DFT results

Cd2SnSiP4 (I-4), -2.4% biaxial strain in the (110) plane by GGA-PBEsol (remark: doubtful) => εs 14.2
GdSnN (P4/nmm), at 2 GPa by PBEsol+SOC => total magnetic moment per atom 2.18 Bohr magnetons per atom
ordered ZnSe0.5Te0.5 (I-42d) by PET-OMat-S+D3(BJ) (machine-learned potential) => C44 34.31 GPa, Poisson's ratio (Hill) 0.310, polycrystalline longitudinal elastic wave velocity vl 3.955 km s⁻¹, shear sound speed (polycrystalline) 2.077 km s⁻¹, θD from elastic constants 235.5 K
SiGe (P-4m2), +1% uniaxial strain along [100] by Tersoff (force field) => strain energy per atom 0.952 meV atom⁻¹, uniaxial stress σ (positive in tension) 1.439 GPa
Fe6ZnGe (P4/mmm), +0.8% isotropic strain within the (001) plane by PBEsol+DMFT => largest paramagnetic-state d-shell local moment at long times 1.928 μB, maximum short-time (τ = 0) d-shell moment 2.385 μB
LaAuZn2Sn (I4mm) by r²SCAN => phonon-limited basal-plane resistivity at room temperature 26.70 μΩ cm, 300 K lattice-scattering resistivity along c 32.75 μΩ cm, electron-phonon interaction constant lambda 0.593, mean free path of electrons at room temperature 6.101 nm
Nb2Ni4Al3Ge3 (I4/mmm) by GGA-PBEsol => lowest zone-centre optic mode frequency (negative when imaginary) 87.36 cm-1
LaZrSi3 (P63/mmc) by r²SCAN => phonon-limited basal-plane resistivity at room temperature 23.77 μΩ cm, 300 K lattice-scattering resistivity along c 26.39 μΩ cm, electron-phonon interaction constant lambda 0.227, mean free path of electrons at room temperature 12.68 nm